Compound, Space group, Method, Volume per atom [Å³/atom]
HgZn4Te4S, I-4, GGA-PBEsol, 27
YHfZr2N, P4/mmm, PET-MAD-S 1.6 (machine-learned potential), 20
ordered Ga2Te1.5Se1.5, P1, CHGNet 0.3.0+D3(BJ) (machine-learned potential), 26
Pb3SiO8, Immm, GGA-PBEsol, 12